crystal	space group	system	functional	surface energy [J/m²]
Mn$_{2}$Pd$_{3}$	Cmmm, orthorhombic	(111) slab	r2SCAN meta-GGA	1.78
alpha-dicobalt silicide	-	(001) slab	r2SCAN meta-GGA	2.21
AgMgGaTe$_{3}$	I-42d, tetragonal	(106) slab	r2SCAN meta-GGA	0.36
BaMnCuAs2	P4/nmm	(102) surface	r2SCAN meta-GGA	0.67
Ti$_{2}$W$_{2}$C$_{3}$	R-3m, rhombohedral	(10-17) slab	r2SCAN meta-GGA	1.90
MgHg$_{4}$Te$_{5}$	Cmc2$_{1}$, orthorhombic	(310) slab	r2SCAN+rVV10	0.25
K2NiF4-type Ba$_{2}$ZrS$_{4}$	-	(210) slab	r2SCAN+rVV10	0.68
HgBeSe$_{2}$	P-4m2, tetragonal	(111) slab	r2SCAN+rVV10	0.52